Crystal; System; Functional; Mean length of the O-Cu bonds to the surface [Å]; Mean Bader charge of a molecule's largest adsorbed fragment [e]; Change in the cell's dipole moment from the uninhibited surface (positive if its positive end points outward) [e Å]
Cu2O(100) with 5.6 bridging OH/nm² (model of native copper oxide); full inhibitor layer of acetic acid (bound by AcOH + OH* → C2H3O2* + H2O), surface cell area 1.43 nm², 5.6 molecules nm⁻²; r²SCAN+rVV10; 1.87; -0.66; -0.19
clean Cu(111); inhibitor layer of 2,2,6,6-tetramethyl-3,5-heptanedione (enol) (bound by Hthd → C11H19O2* + ½ H2), surface cell area 1.48 nm², 0.7 molecules nm⁻²; r²SCAN+rVV10; 2.15; -0.78; 0.94